When Pb replacing Zr (Pb$_\text{Zr}$) in monoclinic ZrO$_{2}$ (charge +1, spin 1/2, about C1 symmetry, nucleus: Zr with 7 O at 2.06 to 2.28 Å, 2.13 Å from the atom with the most spin) is calculated with DD-PBE0 on HSE06 geometries, the quadrupole interaction constant eQV_zz/h for zirconium-91 is -22.1 MHz and the ∫(ρ↑ − ρ↓) dV over the atom's Voronoi cell is -0.007 electrons.